Computed values

Cl on O's site in amorphous In-Ga oxide (In:Ga = 1:2), at an O site originally bonded to Ga at 1.88 Å, Ga at 1.94 Å, Ga at 2.03 Å, Ga at 2.07 Å by HSE06 (relaxed in HSE06) (remark: a learned potential made the glass; not checked against measurements; one site in one model; one of its charges may have a lower form; includes a lasting rearrangement of the glass) => transition level below conduction band (+1/-1) -0.66 eV
oxygen interstitial in low-density a-InGaZnO₄ with a density of 5.53 g cm⁻³, at a site where it rests at charge 0 as a peroxide ion, with O bonded to Zn at 2.00 Å, Ga at 2.05 Å, In at 2.38 Å, and O bonded to Zn at 1.97 Å, Zn at 2.11 Å by HSE06 (relaxed in HSE06) (remark: a learned potential made the glass; not checked against measurements, and a related check on crystals missed; one site in one model; includes a lasting rearrangement of the glass) => transition level below conduction band (0/-1) 1.10 eV, transition level above valence band (0/-1) 1.57 eV